Simulation summary

Q: What does vdW-DF-cx give for CdN3 (space group P21/c)?
A: The m_e* is 0.51 m₀.

Q: What does rVV10 give for C₈H₈O₂Se₂ (space group P1̄) (cell parameters taken from C₈H₈O₂S₂)?
A: The m_e* is 1.21 m₀.

Q: What does DFT (r2SCAN) give for InPS₃ (space group Immm) (remark: doubtful: two programs disagree under PBEsol)?
A: The m_e* is 0.78 m₀.

Task: estimate the vdW-DF-C09 result for Mg₂Pb₃SSe₄ (space group R3m).
Answer: m_e* 0.76 m₀

Q: What does DFT (PBEsol) give for Ba₂YInAg₂S₂Se₄ (space group C2/m) (+1.5% strain along [100], no Poisson relaxation)?
A: The m_e* is 0.18 m₀.

Task: estimate the DFT (PBEsol) result for MgSi₂O₅ (space group Cmcm).
Answer: m_e* 0.46 m₀

Q: What does DFT (r2SCAN) give for ordered ZnSn₀.₅Ge₀.₅P₂ (space group C2) (C2-ordered) (remark: doubtful)?
A: The m_e* is 0.27 m₀.

Q: What does DFT (r2SCAN) give for Na₃PO₄ (trisodium phosphate) (space group Pnma)?
A: The m_e* is 0.53 m₀.

Q: What does HISS give for C₉H₁₁ClN₂O (space group P1̄) (P = 1 GPa) (remark: doubtful)?
A: The m_e* is 4.30 m₀.

Task: estimate the HSEsol result for Ga₄AlBAs₄Sb₂ (space group Cm).
Answer: m_e* 0.08 m₀

Q: What does DFT (PBEsol) give for HfGeSi2O8 (space group I-4m2)?
A: The m_e* is 0.38 m₀.

Task: estimate the TASK result for CuNCO (space group Cmcm) (P = 8 GPa).
Answer: m_e* 0.57 m₀

Task: estimate the DFT-LDA result for Ca₂Ti₂SnO₈ (space group C2/m) (uniaxial strain ε = +1.5% along [001]) (remark: doubtful).
Answer: m_e* 2.06 m₀

Q: What does DFT (r2SCAN) give for Ca₂SF₂ (space group P3̄m1)?
A: The m_e* is 0.67 m₀.

Q: What does rev-vdW-DF2 give for WSBr4 (space group P-1)?
A: The m_e* is 2.72 m₀.

Task: estimate the r2SCAN+D3(BJ) result for Mg₂SiS₄ (space group P3̄m1) (uniaxial strain ε = +2% along [112̄0]).
Answer: m_e* 0.34 m₀

Task: estimate the DFT (r2SCAN) result for K2MgCl2Br2 (space group I4/mmm).
Answer: m_e* 0.38 m₀

Q: What does r2SCAN+rVV10 give for In₂ZrCl₆ (space group P3̄m1)?
A: The m_e* is 0.91 m₀.

Task: estimate the PBEsol+SOC result for SrZnYTaO₆ (space group F4̄3m).
Answer: m_e* 0.73 m₀

Q: What does MS1 give for CaCdC₂O₆ (space group R3̄) (cell parameters taken from CaMgC₂O₆)?
A: The m_e* is 1.11 m₀.

Q: What does hybrid DFT (HSE06) give for TlLaIn₂Cl₆ (space group R3)?
A: The m_e* is 1.10 m₀.

Task: estimate the DFT (PBEsol) result for NaLiBeGeSe₄ (space group I4̄) (uniaxial strain ε = -1% along [001]).
Answer: m_e* 0.65 m₀

Q: What does vdW-DF2 give for SiCl₃ (space group R3̄)?
A: The m_e* is 1.37 m₀.

Q: What does GLLB-SC give for In3Ga2AlP6 (space group Pm) (at 3 GPa)?
A: The m_e* is 0.23 m₀.

Task: estimate the DFT (PBEsol) result for Rb₂Cu₂TiS₄ (space group P4₂/mcm) ((001) biaxial strain, ε = +0.5%).
Answer: m_e* 0.83 m₀

Q: What does r2SCAN+SOC give for MgWN₂ (space group P6₃/mmc)?
A: The m_e* is 0.48 m₀.

Q: What does DFT (PBEsol) give for MgBeCd₂Te₄ (space group P3m1) (cell parameters taken from MgBeZn₂Te₄) (remark: doubtful)?
A: The m_e* is 0.15 m₀.

Q: What does DFT (r2SCAN) give for Pb₂Cd₂SnSe₅ (space group R3m) (R3m atomic arrangement with 12% mixed pairs)?
A: The m_e* is 0.19 m₀.

Task: estimate the DFT (r2SCAN) result for ordered BaSrSi₀.₅Ge₀.₅ (space group P4̄m2) (remark: doubtful).
Answer: m_e* 1.11 m₀

Task: estimate the DFT (PBEsol) result for CsPo (space group Pbam) ((001) biaxial strain, ε = +2%).
Answer: m_e* 0.62 m₀

Task: estimate the DFT-LDA result for Ca₃As₂ (calcium arsenide) (space group P6₃/mmc).
Answer: m_e* 0.21 m₀

Q: What does HSEsol give for CaMg₅As₄ (space group P3̄m1)?
A: The m_e* is 0.33 m₀.